Simulation summary

GaN(10$\bar{1}$0) (clean surface), surface Ga atom (bonded to 3 N, and to N of the adsorbate; level with the adsorbate-free surface's top heavy atom; Ga-N 1.87 to 1.96 Å, Ga-adsorbate N 2.01 Å) beside intact adsorbed Ti(NMe2)4, at a coverage of 1.01/nm²; PBEsol ΔSCF on r2SCAN+rVV10 geometries (remark: its lab check passed, but had no case like this; partly dissociated, with a bond stretched by over 18%); Ga 2p3/2 binding energy shift relative to the substrate peak -0.09 eV
bare β-Ga2O3(010), surface Ga atom (bonded to 3 O, and to Cl of the adsorbate; 0.1 Å above the adsorbate-free surface's top heavy atom; Ga-O 1.81 to 1.91 Å, Ga-adsorbate Cl 2.22 Å) beside reacted ZrCl4 (split into Cl3Zr (on Ga and O) and Cl (on Ga)), coverage 0.73 per nm²; r2SCAN ΔSCF on r2SCAN+rVV10 geometries (remark: its lab check passed, but had no case like this; the surface is metastable, as it has a lower form; other products may be lower); Ga 2p3/2 binding energy shift relative to the substrate peak 0.68 eV; initial-state contribution to the Ga 2p3/2 core-level shift relative to the substrate peak 0.77 eV; final-state contribution to the Ga 2p3/2 core-level shift relative to the substrate peak -0.09 eV
GaAs(110) (clean surface), surface Ga atom (bonded to 3 As, and to F of the adsorbate; 0.2 Å below the adsorbate-free surface's top heavy atom) beside reacted F2 (split into F (on As) and F (on Ga)), at a coverage of 0.74/nm²; r2SCAN ΔSCF on r2SCAN+rVV10 geometries (remark: its lab check passed, but had no case like this; other products may be lower); Ga 2p3/2 binding energy shift relative to the substrate peak -0.04 eV; initial-state contribution to the Ga 2p3/2 core-level shift relative to the substrate peak -0.60 eV; final-state contribution to the Ga 2p3/2 core-level shift relative to the substrate peak 0.56 eV
bare In0.5Ga0.5As(110), surface Ga atom (bonded to 3 As, and to F of the adsorbate; 2.7 Å below the adsorbate-free surface's top heavy atom) beside reacted NF3 (split into F2N (on As) and F (on Ga and In)), coverage 0.69 per nm²; HSE06 ΔSCF on r2SCAN+rVV10 geometries (remark: its lab check passed, but had no case like this; the alloy is an ordered stand-in; other products may be lower); Ga 2p3/2 binding energy shift relative to the substrate peak 0.32 eV